Computed values

O5 Ti1 W1 in No. 107 by vdW-DF-cx => V/N 17.4 A^3/atom